Calculated properties

Formula, Space group, Case, Functional, Remark, Ionization potential [eV]
SmCuS2, P21/c, "(001) surface, ending in half a plane of S over Cu, from the bulk band edges", HSE06, 4f levels left out, 5.82
Ba3ZrS5, I4/mcm, "(110)-oriented surface, outermost layer Ba2S2, subsurface BaS2, from the bulk band edges", HSE06, -, 4.93
Ti3Sn7O20, Cmmm, "(110) surface, ending in 5 O over Ti2Sn3, from the bulk band edges", HSE06, -, 8.89
Ba2SrSb2, P21/c, "(010) surface, ending in Ba over Ba and Sr, from the bulk band edges", r2SCAN+rVV10, -, 2.79